Simulation summary

| Crystal | Symmetry | Method | Remark | Formation energy per atom [eV/atom] |
|---|---|---|---|---|
| VCr₇ | #139 | GGA-PBEsol | - | -0.04 |
| Ag3VSe4 | Imm2 | BEEF-vdW | doubtful: it includes the strain energy of another functional's geometry | -0.18 |